Computed values

According to DFT-r2SCAN, AgCd2PuO6 (R3) has a magnitude of the Pu spin magnetic moment with spin-orbit coupling of 1.18 μB.

At the r2SCAN+U level, WTl3F7 (R3m) shows a magnitude of the W spin magnetic moment with spin-orbit coupling of 0.95 μB and a total spin moment (SOC included) of 1.96 μB per formula unit.